| compound | space group | case | method | remark | result |
|---|---|---|---|---|---|
| β-silicon nitride | #176 | nearest-neighbor H(i)–C(N) pair, in its lowest form at each charge | HSE06 | not checked against measurements | ΔE_f (q = 0) at a hydrostatic volume change ΔV/V_0 = -1.5% 102 meV; ΔE_f (q = 0) at a hydrostatic volume change ΔV/V_0 = +1.5% -102 meV; strain-induced shift in formation energy under -2% in-plane biaxial strain on (001), charge state q = 0 195 meV; strain-induced shift in formation energy under +2% in-plane biaxial strain on (001), charge state q = 0 -190 meV; strain-induced shift in formation energy for the lowest-energy defect orientation, uniaxial stress along [100], -1% strain, q = 0 -22 meV; strain-induced shift in formation energy for the lowest-energy defect orientation, uniaxial stress along [100], +1% strain, q = 0 -67 meV |
| Mo(110), with half a layer of O in threefold hollows (2×1) | - | surface Mo atom (bonded to O and 10 Mo, and to C of the adsorbate; 1.1 Å below the adsorbate-free surface's top heavy atom) beside intact adsorbed HfCp2Me2, coverage 0.89 per nm² | r2SCAN ΔSCF on r2SCAN+rVV10 geometries | its lab check passed, but had no case like this; at best metastable, as a reacted form is lower | Mo 3d5/2 BE (vs. E_F, one-point calibration to experiment) 228.13 eV; E_B(Mo 3d5/2) − E_B(substrate Mo 3d5/2) 0.23 eV; Mo 3d5/2 core-level shift excluding final-state screening, relative to the same line of the substrate 0.34 eV; Mo 3d5/2 XPS shift due to final-state effects, measured from the substrate's own peak -0.11 eV |
| amorphous phase of In-Ga-Zn-O with 3:1:2 cation stoichiometry | - | O atom (neighbours Ga at 1.86 Å (which has 4 O), Zn at 2.06 Å (4 O), In at 2.12 Å (3 O), In at 2.38 Å (6 O); 4.01 Å from the defect) at an O vacancy holding one H (charge 0; as H on metal; the missing O was bonded to 3 In; nearest metals In at 2.0 Å, In at 2.2 Å, In at 2.4 Å, Zn at 3.4 Å and Zn at 3.5 Å) | LAK on r2SCAN geometries | not checked against measurements; a learned potential made the glass; it may ionize in a larger cell; this form is never the stable one in HSE06 | A_iso(¹⁷O) -108 MHz; principal ¹⁷O hyperfine coupling constant of smallest magnitude -98.0 MHz; intermediate-magnitude principal component of the oxygen-17 hyperfine interaction -98.0 MHz; ¹⁷O hyperfine tensor eigenvalue of greatest magnitude -128 MHz |
| quartz (silica) | #154 | nearest-neighbor H(i)–P(Si) pair, charge -1, spin 1/2, about C1 symmetry, nucleus: H with 1 P at 1.44 Å, part of the defect, 1.44 Å from the atom with the most spin | PBEsol on HSE06 geometries | this charge is never the stable one | isotropic component of the ¹H hyperfine tensor 168 MHz; ¹H anisotropic hyperfine constant b (A∥ = a + 2b) 5.19 MHz; site spin magnetisation (Voronoi-cell integration) 0.134 electrons |
| the aqueous oxidation of the Si-Si bond of SiH(SiH3)F-SiH3 (a cluster model of silicon) by H2O2 | - | 3 further explicit waters, etchant at 1 mol/L, multistep oxidation | ωB97M-V/SMD//B3LYP-D4 | this method missed its lab check | gas-phase ΔE_el part of the activation Gibbs energy at 25 °C -7.6 kJ/mol; continuum solvation contribution to the Gibbs energy of activation at 25 °C 26.1 kJ/mol; zero-point vibrational energy (ZPVE) contribution to the Gibbs energy of activation at 25 °C 1.3 kJ/mol; thermal enthalpy part of the Gibbs energy barrier at 25 °C -1.7 kJ/mol; −TΔ‡S (25 °C) 55.6 kJ/mol |
| amorphous InGaZnO4 quenched at 3 K/ps | - | In atom (neighbours O at 2.07, 2.07, 2.11, 2.22 and 2.27 Å; nearest metal Zn at 3.18 Å; 3.2 Å from the defect) at interstitial H (charge 0; as H on metal; nearest metals Zn at 1.7 Å, Zn at 1.7 Å, Ga at 2.8 Å, In at 3.1 Å and In at 3.2 Å) | r2SCAN | a learned potential made the glass; the structure isn't a minimum in HSE06; this form is never the stable one in HSE06 | s-channel spin population in the atom's projector augmented-wave sphere -0.002 electrons; p spin population ρ_p inside the atom's PAW sphere -0.001 electrons; d-orbital spin population in the atom's PAW sphere 0.001 electrons |
| amorphous oxide of In and Ga in the atomic ratio 1:1 | - | Ga atom (bonded to 4 O at 1.82 to 1.89 Å) (the higher in coupling of 2 such), defect-free, quenched sample 1 | LAK on r2SCAN geometries | such values missed their lab check; a learned potential made the glass | gallium-71 quadrupolar coupling C_Q 13.7 MHz |
| Co at the (21-31) twin boundary in hcp Ru | - | substituting for Ru 1.7 Å from the boundary plane, one solute atom per 0.93 nm² | r2SCAN | this method missed its lab check | E_seg vs. substitutional solute in bulk Ru (E_seg < 0: segregation favored) -0.38 eV |
| monoclinic HfO2 | P21/c | vacancy of Hf, net spin 1 μB at charge -3 and 0 μB at charge -4 | r2SCAN | one charge is never the lowest (negative U); the host also self-traps holes; from an extrapolated curve; such barriers missed their lab check, and real ones can be far lower | classical hole-capture energy barrier from the crossing of the configuration-coordinate curves, initial charge -4 0.04 eV; Marcus barrier for valence-band hole capture by the -4 charge state 0.00 eV |
| reaction Al(C2H5)3* → Al(C2H5)2* + C2H5* on Al-terminated θ-CuAl2(001) precovered with 1.1 dmap per nm² | - | 1.83 nm² cell, dmap: 1-dimethylamino-2-propoxide | rev-vdW-DF2 | this method missed its lab check on clean surfaces' barriers; the saddle has no imaginary mode on a rigid slab; the saddle is mainly another motion than the bond's breaking; the clean surface's cell may differ in width | ΔE_a,app (covered − clean), with gas-phase reference states 0.01 eV |
| Si(OH)(OtBu)3 adsorbed on hydroxylated α-Al2O3(0001), with 15.3 bridging OH per nm² | - | coverage 0.73 per nm², intact | r2SCAN+rVV10 | - | shortest hydrogen bond (O-H···O), adsorbate H to acceptor 1.49 Å; largest Δr(O–H) upon adsorption 0.062 Å; largest Δr(Si–O) upon adsorption -0.022 Å; largest Δr(C–O) upon adsorption 0.014 Å |
| an O vacancy in amorphous In-Zn oxide (In:Zn = 1:1) | - | 26 sampled sites that can trap electrons, Fermi level at the conduction band minimum | HISS | a learned potential made the glass; not checked against measurements | sites stable in the +2 charge state, as a share of all sites 50 %; sites stable in the 0 charge state, as a share of all sites 50 % |
| dimer-reconstructed Si(100)-(2×1) surface with each dimer atom capped by one H | - | etch step (*Ge)(*Si)(*SiH)SiH + HCl(g) → (*Ge)(*Si)SiHCl + *SiH2 (HCl breaking the Si-Si dimer bond; Ge in place of one of the site's Si neighbours), 1.18 nm² cell | r2SCAN+rVV10 | - | ZPE correction to the adsorption energy before reaction 0.03 eV; ZPE(product) − ZPE(separated reactants) 0.07 eV |
| wurtzite gallium nitride | #186 | Pt(Ga), net spin 1 μB at charge +2 and 2 μB at charge +1 | r2SCAN | - | generalised configuration coordinate offset ΔQ between the +2 and +1 charge states 2.07 amu^½ Å; largest atom displacement on changing charge state, +2/+1 0.12 Å |
| 0.25 ML O(fcc)/Ir(111)-(2×2) | - | surface Ir atom (bonded to 9 Ir, and to Cl of the adsorbate; 1.2 Å below the adsorbate-free surface's top heavy atom; one of 3 alike) beside reacted WCl6 (split into Cl5W (on Ir and O) and Cl (on Ir)), coverage 0.98 per nm² | r2SCAN on r2SCAN+rVV10 geometries | other products may be lower | ground-state QTAIM charge of Ir 0.15 e; Bader charge of Ir with the core hole (hole charge included) -0.03 e; initial-state Ir 4f7/2 CLS range over like atoms (max − min) 0.22 eV |
| O vacancy in a-In2O3 | - | 180-atom sample no. 2, Fermi level at the conduction band minimum, against ½O2 | DD-PBE0 | a learned potential made the glass; not checked against measurements; corrected for the glass's own relaxation | ΔE_f(min) + ΔE_m(long-range) for charge state +2 2.58 eV |
| clean TiN(100) | - | reaction MoCl5 → MoCl4* + Cl* at a full inhibitor layer of CF3COOH (bound by CF3COOH → C2O2F3* + ½ H2; 5.6 per nm²), less one molecule per cell,, 1.78 nm² cell, gas at 10 Pa | transition-state theory on r2SCAN+rVV10 | not checked against measurements; with estimated vibrations | log10 of the rate constant of the reverse reaction in s⁻¹ at 400 °C 12.5; log10 of the gross forward rate per site in s⁻¹ at 400 °C, not corrected for the reverse reaction 4.1 |
| an isolated pair of neutral K and W atoms | - | lowest electronic state found, relative to the separate atoms | scalar-relativistic LDA | not checked against measurements; lacks spin-orbit coupling, which matters here | E_int at R = 2.8 Å -1.525 eV |
| orthorhombic dinickel silicide (Ni2Si) | #62 | off-center C_Ni, the 4c Ni site whose nearest neighbor is Si at 2.29 Å | RPBE + defect scattering theory | not checked against measurements | direction-averaged residual resistivity per atomic percent in the dilute limit 34.5 μΩ cm per at.% |
| decomposition of surface-bound SiF3CH3 to surface-bound CH3 and SiF3 on silicon-terminated NiSi2(111) | - | - | r2SCAN+rVV10//rev-vdW-DF2 | not checked against measurements | ΔE_rxn (species adsorbed separately) -0.70 eV |
| zinc at the coincidence-lattice interface of copper (111) with the (0001) face of β-phase Si3N4 | - | most stable site, one solute atom per 0.50 nm², matched at 9:1 surface cells, rotated by 0°, Si3N4 strained by -0.3% and -0.3% | r2SCAN | an idealized interface, with no sites tried inside the Si3N4 | closest Zn-Cu separation at the solute atom 2.50 Å; net Bader charge of the Zn solute 0.24 e; V_Voronoi of the Zn solute 13.4 Å³ |
| perovskite BaTiO3 | - | (111) film at +2% biaxial strain, space group Cm | HSE06 on r2SCAN+rVV10 geometries | not checked against measurements | theoretical bandgap energy 4.05 eV |
| amorphous phase of In-Ga-Zn-O with 2:1:3 cation stoichiometry | - | In atom (neighbours O at 2.03, 2.15, 2.16, 2.16 and 2.30 Å; nearest metal Ga at 3.08 Å; 6.15 Å from the defect) at an O vacancy (charge +1; the missing O was bonded to 3 In and 1 Zn; nearest metals In at 2.3 Å, In at 2.4 Å, Zn at 2.5 Å, In at 2.8 Å and Ga at 3.0 Å) | LAK on r2SCAN geometries | a learned potential made the glass; this form is never the stable one in HSE06 | s-channel spin population in the atom's projector augmented-wave sphere 0.001 electrons; p spin population ρ_p inside the atom's PAW sphere -0.001 electrons; d-orbital spin population in the atom's PAW sphere 0.001 electrons |
| fluorite-type PtAl2 | Fm-3m | - | RPBE | not checked against measurements | electron-phonon interaction constant lambda 0.423; transport e-ph coupling strength λ_tr 0.403; ω_ln (log-averaged phonon frequency) 15.4 meV |
| amorphous phase of In-Ga-Zn-O with 1:2:1 cation stoichiometry | - | O atom (bonded to 1 In, 1 Ga and 1 Zn; 3.69 Å from the defect) at interstitial H (charge -1; as H on metal; nearest metals Zn at 1.7 Å, In at 2.0 Å, In at 2.6 Å, Zn at 3.0 Å and Ga at 3.1 Å) | r2SCAN | such values missed their lab check; a learned potential made the glass; usually not the lowest form at this charge | ¹⁷O NMR quadrupolar coupling parameter C_Q 4.78 MHz; EFG asymmetry parameter η 0.61 |
| hydroxylated wurtzite ZnO(0001) with 5.6 bridging OH/nm² | - | reaction O-H* + SnMe4 → O-SnMe3* + CH4 (first ligand exchange), 1.08 nm² cell | ωB97M-V//r2SCAN+rVV10 | not checked against measurements; the polar slab has an unscreened field | reactant adsorption energy (negative if bound) -0.64 eV; energy of reaction between isolated reactants and isolated products -0.89 eV; E_rxn at the most stable site found (separated products vs. separated reactants) -0.99 eV; E_rxn with the gaseous product still adsorbed, relative to the separated reactants -1.19 eV; energy needed to release the adsorbed product into the gas phase 0.29 eV |
| monoclinic zirconia | #14 | V(O), on the O site with 4 Zr neighbours at a mean 2.21 Å, net spin 0 μB at charge 0 and 1 μB at charge -1 | DD-r2SCAN | the host also self-traps holes; such values missed their lab check | emission bandwidth at 0 K for hole capture by a center of charge -1 0.49 eV |
| two-atom system of uncharged C and Ag in free space | - | lowest electronic state found, spin-unrestricted | scalar-relativistic Hartree-Fock | unlike r2SCAN's | N↑ − N↓ at 0.6 Å separation 3; N↑ − N↓ at 0.7 Å separation 3; N↑ − N↓ at 0.8 Å separation 3; N↑ − N↓ at 0.9 Å separation 3 |
| gaseous PH2Et | - | name: ethylphosphine | PBE0-D3(BJ)//ωB97X-D3(BJ) | not checked against measurements | adiabatic ionization energy (AIE) 8.65 eV |
| polar orthorhombic (Pca21) Hf0.5Zr0.5O2 with Er on 6.25% of the cation sites and compensating vacancies on 1.56% of the O sites | - | (001) film at 0% biaxial strain, one quasi-random Hf15Zr15Er2O63 cell, single domain, axis 1 the long one and 3 along the polarization as counted from fluorite | LDA | not checked against measurements | second-order elastic constant C11 396 GPa; second-order elastic constant C22 391 GPa; second-order elastic constant C33 381 GPa; second-order elastic constant C23 135 GPa; second-order elastic constant C13 133 GPa; second-order elastic constant C12 167 GPa |
| Hf(NMe2)4 adsorbed on a free monolayer of MoS2 | - | coverage 0.72 per nm², intact | rev-vdW-DF2//r2SCAN+rVV10 | not checked against measurements | adsorption energy (negative if bound) -0.67 eV |
| amorphous In-Zn oxide (In:Zn = 1:3) | - | O atom (bonded to 4 Zn; 3.02 Å from the defect) at an O vacancy holding one H (charge -1; as H on metal; the missing O was bonded to 1 In and 3 Zn; nearest metals In at 1.4 Å, Zn at 1.8 Å, Zn at 2.1 Å, Zn at 2.7 Å and Zn at 3.3 Å) | r2SCAN | not checked against measurements; a learned potential made the glass; it may ionize in a larger cell; metals trap two of the electrons, and in HSE06 such forms are almost never as stable as charge +1; without the cell's charged background, about 0.2 eV higher per unit of positive charge; with the core hole its sign may differ | initial-state O 1s core-level shift (CLS) from the mean O binding energy in the defect-free film -0.42 eV; initial-state O 1s core-level binding energy shift relative to the same atom in the defect-free structure 0.12 eV |